Simulation summary

SrCa2O3 [No. 164], (10-10) face, 12.0 Å thick film; sX-LDA; conduction band minimum below the vacuum level: 2.4 eV
CaMnIrGe2 [No. 119], (100) face, 4.0 Å thick film; r²SCAN+rVV10; density of states within about 0.2 eV of the Fermi energy: 0.583 states/eV per atom; DOS spin polarization near E_F: 7.61 %; largest atomic spin magnetic moment: 4.051 Bohr magnetons